Simulation summary

According to PET-OMat-S+D3(BJ) (machine-learned potential), K5PH2 (#123) has a C11 of 29.01 GPa, a C12 of 4.16 GPa, a C13 of 0.62 GPa, a C33 of 8.91 GPa and a C44 of -4.50 GPa.
At the PBE level, HZO (#115) shows a C11 of 350.6 GPa, a C12 of 220.6 GPa, a C13 of 55.05 GPa, a C33 of 264.1 GPa and a C44 of -2.78 GPa.
According to MACE-MPA-0 (machine-learned potential), BaMnPb2 (I4/mmm) has a C11 of 41.95 GPa, a C12 of 22.08 GPa, a C13 of 26.78 GPa, a C33 of 47.33 GPa and a C44 of -1.61 GPa.
According to MACE-MPA-0 (machine-learned potential), GaSn2 (#225) has a C11 of 47.76 GPa, a C12 of 36.90 GPa and a C44 of -7.37 GPa.